DFT results

According to PBE, SnSi4C5 [R3m] (-0.8% uniaxial strain along [0001]) has a hole eff. mass (directional harmonic avg.) of 0.620 m_0, a total energy per atom referenced to zero strain of 1.123 meV/atom and a σ (uniaxial, tension positive) of -3.789 GPa.